Computed values

Formula  Case  Functional  Remark  Ga 2p BE shift vs. the defect-free film's Ga mean (average of 10 Ga sites) [eV]  Lowest Ga 2p binding energy shift among 10 Ga sites with respect to the Ga average in the defect-free film [eV]  XPS binding-energy shift of Ga 2p from the gallium average in the defect-free film (highest value among 10 sites where the probed atom is Ga) [eV]
a-InGaZnO4 at a low density of 5.24 g/cm³  metal with a share of the trapped electrons at interstitial H (charge -1; with two electrons trapped on metals)  LAK ΔSCF on r2SCAN geometries  not checked against measurements; a learned potential made the glass; without the cell's charged background, about 0.2 eV higher per unit of positive charge; most sites include a lasting rearrangement of the glass; most sites are probably less stable than at charge +1  -0.37  -0.77  -0.14